At the LDA level, a (001) slab of cubic AlMo (#227) (film thickness 9.3 Å) (remark: doubtful) shows a DOS near EF (about ±0.2 eV) of 0.514 states/eV per atom.